First-principles data

r²SCAN+rVV10//rev-vdW-DF2 run on Si3H8 adsorbed on Si-terminated TaSi2(10-12) precovered with 15.7 F per nm², periodic surface cell of 1.53 square nanometres (remark: the same calculation in rev-vdW-DF2 missed its lab check on clean surfaces; the surface itself rearranges; the layer rearranges into a lower form than its reference; an adsorbed state may be short-lived; it may split as it lands; the layer has a lower arrangement that the search missed; the search may have missed a lower arrangement of the layer; may include a further rebuilding of the surface) finished: adsorption energy (negative if bound) = -0.53 eV
r²SCAN+rVV10//rev-vdW-DF2 run on adsorbed CH3OH on Ru(0001) with preadsorbed O at 9.8 atoms/nm², periodic surface cell of 1.02 square nanometres (remark: the same calculation in rev-vdW-DF2 missed its lab check on clean surfaces) finished: adsorption energy (negative if bound) = -1.43 eV, change in adsorption energy from the clean surface (positive if weaker) = -0.52 eV
HSE06-D3//r²SCAN+rVV10 run on Pt(MeCp)Me3 adsorbed on hydroxylated monoclinic HfO2(001), with 7.6 bridging OH per nm², molecular adsorption, coverage 0.95 nm⁻² (remark: not checked against measurements) finished: adsorption energy (negative if bound) = -1.01 eV
rev-vdW-DF2 run on (CH3)3CNH2* on PhEt-covered Mo(110) (1.7 PhEt nm⁻²), 1.75 nm² cell, PhEt: ethylbenzene (remark: this method missed its lab check on clean surfaces; the search may have missed a lower arrangement of the layer) finished: adsorption energy (negative if bound) = -1.13 eV
rev-vdW-DF2 run on adsorbed IrCl3 on Ir(111) with preadsorbed Cl at 7.8 atoms/nm², periodic surface cell of 1.03 square nanometres (remark: this method missed its lab check on clean surfaces; the layer rearranges into a higher form than its reference, and a lower one may exist; an adsorbed state may be short-lived; the search may have missed a lower arrangement of the layer) finished: adsorption energy (negative if bound) = -2.41 eV
HSE06-D3//r²SCAN+rVV10 run on SiF4 on the bare GaAs(110) surface, molecular adsorption, coverage 0.74 nm⁻² (remark: the same calculation in r2SCAN+rVV10 missed its lab check) finished: adsorption energy (negative if bound) = -0.41 eV
RPBE//rev-vdW-DF2 run on Si2H6 adsorbed on Co/Si-terminated CoSi(100) precovered with 3.2 Me-amd per nm², 1.56 nm² cell, Me-amd: N,N'-dimethylacetamidinate (remark: the same calculation in rev-vdW-DF2 missed its lab check on clean surfaces; it may split as it lands; the layer has a lower arrangement that the search missed) finished: adsorption energy (negative if bound) = 1.02 eV
RPBE//rev-vdW-DF2 run on SiH3Cl adsorbed on the Si-terminated Mo3Si(110) surface precovered with 8.9 Si atoms/nm², periodic surface cell of 1.35 square nanometres (remark: the same calculation in rev-vdW-DF2 missed its lab check on clean surfaces) finished: adsorption energy (negative if bound) = 0.18 eV
rev-vdW-DF2 run on AlI3 adsorbed at Al/Sc-terminated Al3Sc(111) with 2.5 nm⁻² of pre-adsorbed Me-amd, 2.03 nm² cell, Me-amd: N,N'-dimethylacetamidinate (remark: this method missed its lab check on clean surfaces; an adsorbed state may be short-lived; it may split as it lands) finished: adsorption energy (negative if bound) = -2.04 eV
rev-vdW-DF2 run on N2O* on CH2CHCH2-precovered Rh(111), 3.0 CH2CHCH2 nm⁻², periodic surface cell of 1.01 square nanometres (remark: this method missed its lab check on clean surfaces) finished: adsorption energy (negative if bound) = -0.74 eV, change in adsorption energy from the clean surface (positive if weaker) = -0.14 eV
r²SCAN+rVV10 run on O3 on a hydroxylated MgO(111) slab, bridging OH density 13.1 nm⁻², molecular adsorption, coverage 1.09 nm⁻² (remark: not checked against measurements; the gap nearly closes, so it's sensitive to the cell and method) finished: adsorption energy (negative if bound) = -0.71 eV
rev-vdW-DF2 run on EtCpH adsorbed on Si-terminated NiSi2(111) precovered with 13.0 Si per nm², 1.15 nm² cell, EtCpH: 1-ethylcyclopentadiene (remark: this method missed its lab check on clean surfaces; the surface itself rearranges) finished: adsorption energy (negative if bound) = -1.66 eV, change in adsorption energy from the clean surface (positive if weaker) = -0.20 eV
ωB97M-V//r²SCAN+rVV10 run on SiMe3(NMe2) adsorbed on bare β-Si3N4(10-10), coverage 0.76 per nm², intact (remark: not checked against measurements; a bond of the surface opens) finished: adsorption energy (negative if bound) = -3.25 eV
RPBE//rev-vdW-DF2 run on atomic Cl adsorbed on Si-terminated CoSi2(111) precovered with 1.3 iPr-amd per nm², 1.49 nm² cell, iPr-amd: N,N'-diisopropylacetamidinate (remark: the same calculation in rev-vdW-DF2 missed its lab check on clean surfaces) finished: adsorption energy (negative if bound) = -2.85 eV
ωB97M-V//r²SCAN+rVV10 run on acetylacetone (enol) adsorbed on fluorinated wurtzite ZnO(0001), with 5.6 bridging F per nm², molecular adsorption, coverage 0.92 nm⁻² (remark: not checked against measurements; the slab has an unscreened polarization field; a bond of the surface opens) finished: adsorption energy (negative if bound) = -1.74 eV
optB88-vdW//rev-vdW-DF2 run on CH3 on Si-terminated IrSi(011) (cell axes b < a < c) pre-covered with 19.1 Ir/nm², periodic surface cell of 1.57 square nanometres (remark: the same calculation in rev-vdW-DF2 missed its lab check on clean surfaces; an adsorbed state may be short-lived) finished: adsorption energy (negative if bound) = -2.59 eV, change in adsorption energy from the clean surface (positive if weaker) = 0.06 eV
RPBE//rev-vdW-DF2 run on CH3 adsorbed on Ru/Si-terminated CsCl-type RuSi(110) precovered with 6.2 CO per nm², 0.97 nm² cell (remark: the same calculation in rev-vdW-DF2 missed its lab check on clean surfaces; the surface itself rearranges) finished: adsorption energy (negative if bound) = -1.40 eV, change in adsorption energy from the clean surface (positive if weaker) = -0.06 eV
r²SCAN+rVV10//rev-vdW-DF2 run on adsorbed Si2Cl6 on the Si-terminated (111) surface of C54-phase TiSi2 at a N(CH3)2 precoverage of 3.7 nm⁻², periodic surface cell of 1.36 square nanometres (remark: the same calculation in rev-vdW-DF2 missed its lab check on clean surfaces) finished: adsorption energy (negative if bound) = -0.51 eV, change in adsorption energy from the clean surface (positive if weaker) = -0.01 eV
RPBE-D3//r²SCAN+rVV10 run on adsorbed N atom on the bare (110) surface of InAs, at an adsorbate coverage of 0.64 per square nanometre (remark: the same calculation in r2SCAN+rVV10 missed its lab check; a bond of the surface opens) finished: adsorption energy (negative if bound) = -2.86 eV, adsorption energy (against half a free N2 molecule) = 2.19 eV
optB88-vdW//rev-vdW-DF2 run on CH3 adsorbed on Si-terminated MnP-type RhSi(011) (axes b < a < c) precovered with 4.4 CH2CHCH2 per nm², periodic surface cell of 1.58 square nanometres (remark: the same calculation in rev-vdW-DF2 missed its lab check on clean surfaces; the layer rearranges into a higher form than its reference, and a lower one may exist) finished: adsorption energy (negative if bound) = -2.06 eV, change in adsorption energy from the clean surface (positive if weaker) = 0.56 eV
HSE06-D3//r²SCAN+rVV10 run on Mo(CO)6 on fluorinated anatase-phase TiO2(101) with terminal and bridging F densities of 5.2 and 5.2 nm⁻², molecular adsorption, coverage 0.86 nm⁻² (remark: not checked against measurements; the gap nearly closes, so it's sensitive to the cell and method) finished: adsorption energy (negative if bound) = -0.60 eV
RPBE//rev-vdW-DF2 run on AlH2(acac) on RuAl(110) terminated by both Al and Ru, acac: acetylacetonate (remark: the same calculation in rev-vdW-DF2 missed its lab check) finished: adsorption energy (negative if bound) = -2.87 eV, formation energy (against Al(s), CH4(g), H2O(g) and H2(g)) = 2.31 eV
r²SCAN+rVV10//rev-vdW-DF2 run on adsorbed WOCl4 on tetragonal WSi2(112) (Si termination, 18.5 W/nm² preadsorbed), periodic surface cell of 1.24 square nanometres (remark: the same calculation in rev-vdW-DF2 missed its lab check on clean surfaces; an adsorbed state may be short-lived; it may split as it lands; the layer is metastable) finished: adsorption energy (negative if bound) = -8.15 eV
ωB97M-V//r²SCAN+rVV10 run on ClF3 adsorbed on a free monolayer of h-BN, coverage 0.74 per nm², intact (remark: not checked against measurements) finished: adsorption energy (negative if bound) = -0.24 eV
rev-vdW-DF2 run on cyclo[C(CCH2)CHCHCHCH] adsorbed on Ni-terminated δ-Ni2Si(100) (axes b < a < c) precovered with 15.3 Si per nm², periodic surface cell of 1.05 square nanometres (remark: this method missed its lab check on clean surfaces; the surface itself rearranges) finished: adsorption energy (negative if bound) = -2.41 eV, change in adsorption energy from the clean surface (positive if weaker) = 0.59 eV
r²SCAN+rVV10//rev-vdW-DF2 run on NiI2 adspecies on the Al termination of NiAl(100) (remark: the same calculation in rev-vdW-DF2 missed its lab check) finished: adsorption energy (negative if bound) = -5.37 eV, formation energy (against Ni(s), HI(g) and H2(g)) = -4.79 eV
rev-vdW-DF2 run on CO on the bare RuO2(110) surface, molecular adsorption, coverage 0.85 nm⁻² (remark: the same calculation in r2SCAN+rVV10 missed its lab check) finished: adsorption energy (negative if bound) = -1.69 eV
rev-vdW-DF2 run on SiBr2I2/ZrSi2(021) (c < a < b setting, Si-terminated) (remark: this method missed its lab check; some starts fell apart, so it may be short-lived) finished: adsorption energy (negative if bound) = -0.87 eV, formation energy (against HBr(g), SiH4(g), HI(g) and H2(g)) = -3.69 eV
r²SCAN+rVV10 run on InMe3 adsorbed on bare tetragonal SrTiO3(001), SrO-ended, molecular adsorption, coverage 0.83 nm⁻² (remark: not checked against measurements; the real surface's reconstruction is left out) finished: adsorption energy (negative if bound) = -2.21 eV
r²SCAN+rVV10//rev-vdW-DF2 run on RhCl(CO)2 on Al/Rh-terminated RhAl(110) in the presence of preadsorbed CH3CH(CH2)CH3 (3.0 × 10¹⁴ cm⁻²), periodic surface cell of 1.01 square nanometres (remark: the same calculation in rev-vdW-DF2 missed its lab check on clean surfaces) finished: adsorption energy (negative if bound) = -3.70 eV
HSE06-D3//r²SCAN+rVV10 run on iPrOH adsorbed on bare In0.5Ga0.5As(110), molecular adsorption, coverage 0.69 nm⁻² (remark: the same calculation in r2SCAN+rVV10 missed its lab check; the alloy is an ordered stand-in) finished: adsorption energy (negative if bound) = -1.15 eV
rev-vdW-DF2//r²SCAN+rVV10 run on MeOH adsorbed on chlorinated α-Al2O3(0001), with 5.1 terminal Cl and 5.1 bridging OH per nm², coverage 0.73 per nm², intact (remark: not checked against measurements) finished: adsorption energy (negative if bound) = -0.91 eV